{"formula": "trigonal SnCsSiH", "sg": "P3m1", "xc": "HSE", "magnetic moment [μ_B/atom]": 0.0}
{"formula": "monoclinic ZnV2O6 (zinc metavanadate)", "sg": "C2", "xc": "r2SCAN+rVV10", "modulus of rigidity [GPa]": 9.6, "Young's modulus [GPa]": 23.6}
{"formula": "AlSO2Cl3", "sg": "P-1", "xc": "r2SCAN+D4", "formation energy per atom [eV/atom]": -1.6}
{"formula": "L10 HgZr", "xc": "linear response in PBEsol", "electron-phonon interaction constant λ": 0.48}
{"formula": "tetragonal SnLu2O2", "sg": "I4/mmm", "xc": "r2SCAN+rVV10", "lowest of the three principal plasma energies [eV]": 0.58, "flat-surface solar absorptance [%]": 44, "negative of the ratio of the real to the imaginary part of the permittivity at 633 nm": 0.54, "reflectivity at 633 nm [%]": 66, "visible light transmission (VLT) at 10 nm film thickness [%]": 94, "difference in %R between polarizations (λ = 633 nm) [points]": 65}
{"formula": "tetragonal AgTcLu2", "sg": "P4/mmm", "xc": "phonons alone in r2SCAN, at 300 K", "r2SCAN electron mean free path at 300 K [nm]": 9.5}
{"formula": "monoclinic SnZnNa2O4", "sg": "P2/m", "xc": "r²SCAN", "magnetic moment [μ_B/atom]": 0.0}
{"formula": "BaN2", "sg": "I4/mmm", "xc": "r2SCAN+D3, for the best-conducting or the mean polarisation", "lowest plasmon energy (best-conducting or mean polarization) [eV]": 3.44}